Calculated properties

1. In adatom on free-standing 1H-MoS₂ monolayer with a MoS_3 vacancy cut from the upper face, one Mo removed with three of its S neighbours: RPBE on r2SCAN+rVV10 geometries (remark: the same calculation in r2SCAN+rVV10 missed its lab check) E_ads at the most favorable site, referenced to the isolated atom, positive for binding 1.91 eV, ETS − E_free atom for penetration through the sheet -1.07 eV, energy at the global minimum site vs. adatom on the pristine sheet -1.24 eV, energy difference between the penetration transition state and an adatom on the pristine sheet, positive if the transition state is higher -0.40 eV
2. single Mn atom on free-standing graphene with a double vacancy in its 555-777 reconstruction: RPBE on r2SCAN+rVV10 geometries (remark: the same calculation in r2SCAN+rVV10 missed its lab check) E_ads at the most favorable site, referenced to the isolated atom, positive for binding 0.96 eV, energy at the global minimum site vs. adatom on the pristine sheet -1.19 eV
3. one W atom on free-standing monolayer 1H-MoS₂ with O substituting both S atoms of one column: HSE06+rVV10 on r2SCAN+rVV10 geometries (remark: the same calculation in r2SCAN+rVV10 missed its lab check; a lower state that displaces an atom of the sheet isn't counted) E_ads at the most favorable site, referenced to the isolated atom, positive for binding 4.87 eV, energy at the global minimum site vs. adatom on the pristine sheet -3.03 eV
4. one O atom + pristine 1L-MoS₂ (1H phase, no substrate): RPBE-D3(0) on r2SCAN+rVV10 geometries (remark: barely checked against measurements) adsorption energy E_ads at the most favourable site (referenced to the free atom, positive means bound) 3.41 eV, energy relative to ½ O2 (at its deepest site) -0.52 eV
5. one Mo atom on free-standing graphene with a four-atom vacancy (one C plus its three nearest neighbours removed) whose 6 rim atoms each carry one H: r2SCAN+rVV10 (remark: this method missed its lab check; a lower state that displaces an atom of the sheet isn't counted) E_ads at the most favorable site, referenced to the isolated atom, positive for binding 1.55 eV, relative energy of the deepest site (zero: Mo atom in its bulk) 4.44 eV, energy at the global minimum site vs. adatom on the pristine sheet -1.26 eV
6. Rh in Fm-3m, Al-O pair (Al on Rh's site and interstitial O), 108-site supercell: PBEsol on rescaled r2SCAN geometries (remark: not checked against measurements; the interaction reaches far, so further shells and periodic images may matter) E_bind for the most energetically favourable geometry found (positive if bound) 0.858 eV
7. one Fe atom on free-standing pristine monolayer h-BN: HSE06+rVV10 on r2SCAN+rVV10 geometries (remark: the same calculation in r2SCAN+rVV10 missed its lab check) E_ads at the most favorable site, referenced to the isolated atom, positive for binding -0.01 eV, ETS − E_free atom for penetration through the sheet 6.06 eV
8. Fe adatom on free-standing graphene with a tetravacancy (one C and its three nearest neighbours removed): rev-vdW-DF2 on r2SCAN+rVV10 geometries (remark: the same calculation in r2SCAN+rVV10 missed its lab check) E_ads at the most favorable site, referenced to the isolated atom, positive for binding 3.75 eV, energy at the global minimum site vs. adatom on the pristine sheet -3.20 eV
9. Co adatom on a free-standing 1H-MoSe₂ monolayer with two neighbouring V_Se2 column vacancies, top and bottom Se missing in each: RPBE on r2SCAN+rVV10 geometries (remark: the same calculation in r2SCAN+rVV10 missed its lab check) E_ads at the most favorable site, referenced to the isolated atom, positive for binding 3.77 eV, ETS − E_free atom for penetration through the sheet -2.22 eV, energy at the global minimum site vs. adatom on the pristine sheet -2.19 eV, energy difference between the penetration transition state and an adatom on the pristine sheet, positive if the transition state is higher -0.64 eV
10. Au adatom on a free-standing 1H-MoS₂ monolayer with a nearest-neighbour S divacancy in the top layer: RPBE on r2SCAN+rVV10 geometries (remark: the same calculation in r2SCAN+rVV10 missed its lab check) E_ads at the most favorable site, referenced to the isolated atom, positive for binding 2.02 eV, ETS − E_free atom for penetration through the sheet 2.99 eV, energy at the global minimum site vs. adatom on the pristine sheet -1.69 eV, energy difference between the penetration transition state and an adatom on the pristine sheet, positive if the transition state is higher 3.32 eV
11. unsupported defect-free hexagonal BL SiO₂ carrying a single selenium atom: r2SCAN+rVV10 (remark: barely checked against measurements) adsorption energy E_ads at the most favourable site (referenced to the free atom, positive means bound) 0.17 eV
12. single Ir adatom on free-standing pristine monolayer 1H-WSe₂ under 4% biaxial tensile strain: RPBE on r2SCAN+rVV10 geometries (remark: the same calculation in r2SCAN+rVV10 missed its lab check) E_ads at the most favorable site, referenced to the isolated atom, positive for binding 3.31 eV, ETS − E_free atom for penetration through the sheet -2.10 eV
13. one Re atom on free-standing monolayer 1H-MoS2 with one S vacancy in the upper face: RPBE on r2SCAN+rVV10 geometries (remark: the same calculation in r2SCAN+rVV10 missed its lab check; a second code binds it more weakly; a lower state that displaces an atom of the sheet isn't counted) E_ads at the most favorable site, referenced to the isolated atom, positive for binding 3.61 eV
14. Cu in Fm-3m, F-P pair (F on Cu's site and P on Cu's site), 108-site supercell, 3.93 Å apart, on lattice sites 4.37 Å apart, sharing 2 host neighbours: PBEsol on rescaled r2SCAN geometries (remark: the same calculation in r2SCAN missed its lab check on indium's pairs in Cu and Ag) binding energy Eb (positive values indicate an attractive interaction) -0.013 eV
15. one Zn atom on free-standing monolayer h-BN with a four-atom hole (one B and its three neighbours): r2SCAN+rVV10 (remark: this method missed its lab check) E_ads at the most favorable site, referenced to the isolated atom, positive for binding 0.21 eV, ETS − E_free atom for penetration through the sheet 1.63 eV, relative energy of the deepest site (zero: Zn atom in its bulk) 1.47 eV, ΔETS for passing through the sheet (ref. bulk Zn) 3.32 eV, energy at the global minimum site vs. adatom on the pristine sheet -0.07 eV, energy difference between the penetration transition state and an adatom on the pristine sheet, positive if the transition state is higher 1.77 eV
16. one Li atom on a perfect, vacancy-free 1H-WSe₂ ML sheet (freestanding): RPBE on r2SCAN+rVV10 geometries (remark: the same calculation in r2SCAN+rVV10 missed its lab check) E_ads at the most favorable site, referenced to the isolated atom, positive for binding 0.68 eV, ETS − E_free atom for penetration through the sheet 2.22 eV
17. Sb adatom on a free-standing InSe monolayer containing a single top-layer Se vacancy: rev-vdW-DF2 on r2SCAN+rVV10 geometries (remark: the same calculation in r2SCAN+rVV10 missed its lab check; may not be converged) E_ads at the most favorable site, referenced to the isolated atom, positive for binding 2.69 eV, ETS − E_free atom for penetration through the sheet -0.06 eV, energy at the global minimum site vs. adatom on the pristine sheet -2.38 eV, energy difference between the penetration transition state and an adatom on the pristine sheet, positive if the transition state is higher 0.26 eV
18. one Re atom on defect-free freestanding single-layer InSe: rev-vdW-DF2 on r2SCAN+rVV10 geometries (remark: the same calculation in r2SCAN+rVV10 missed its lab check; a second code binds it more weakly) E_ads at the most favorable site, referenced to the isolated atom, positive for binding 3.79 eV
19. one Ir atom on suspended graphene with a C mono-vacancy under 6% tensile biaxial strain: HSE06+rVV10 on r2SCAN+rVV10 geometries (remark: the same calculation in r2SCAN+rVV10 missed its lab check) E_ads at the most favorable site, referenced to the isolated atom, positive for binding 10.59 eV, ETS − E_free atom for penetration through the sheet -9.38 eV, energy at the global minimum site vs. adatom on the pristine sheet -8.82 eV, energy difference between the penetration transition state and an adatom on the pristine sheet, positive if the transition state is higher -7.62 eV
20. one Ir atom on free-standing monolayer h-BN with a four-atom hole (one N and its three neighbours) whose 6 rim atoms each carry one H: HSE06+rVV10 on r2SCAN+rVV10 geometries (remark: the same calculation in r2SCAN+rVV10 missed its lab check; a lower state that displaces an atom of the sheet isn't counted) E_ads at the most favorable site, referenced to the isolated atom, positive for binding 1.15 eV, energy at the global minimum site vs. adatom on the pristine sheet -0.25 eV
21. pristine monolayer hexagonal BN (h-BN), free-standing, with a single aluminum atom on it: HSE06+rVV10 on r2SCAN+rVV10 geometries (remark: the same calculation in r2SCAN+rVV10 missed its lab check) E_ads at the most favorable site, referenced to the isolated atom, positive for binding 0.32 eV, ETS − E_free atom for penetration through the sheet 5.78 eV
22. single Ca atom on freestanding pristine monolayer 1T-HfSe₂: rev-vdW-DF2 on r2SCAN+rVV10 geometries (remark: the same calculation in r2SCAN+rVV10 missed its lab check; may not be converged) E_ads at the most favorable site, referenced to the isolated atom, positive for binding 3.23 eV, ETS − E_free atom for penetration through the sheet 0.71 eV
23. one Nb atom on free-standing single-layer h-BN with a tetravacancy (one N and its three neighbours) having 6 H-terminated rim atoms, one H each: rev-vdW-DF2 on r2SCAN+rVV10 geometries (remark: the same calculation in r2SCAN+rVV10 missed its lab check; a lower state that displaces an atom of the sheet isn't counted) E_ads at the most favorable site, referenced to the isolated atom, positive for binding 1.05 eV, energy at the global minimum site vs. adatom on the pristine sheet -0.02 eV
24. Fe adatom on a free-standing GaS monolayer containing a single top-layer S vacancy: rev-vdW-DF2 on r2SCAN+rVV10 geometries (remark: the same calculation in r2SCAN+rVV10 missed its lab check) E_ads at the most favorable site, referenced to the isolated atom, positive for binding 4.45 eV, ETS − E_free atom for penetration through the sheet -1.64 eV, energy at the global minimum site vs. adatom on the pristine sheet -3.66 eV, energy difference between the penetration transition state and an adatom on the pristine sheet, positive if the transition state is higher -0.85 eV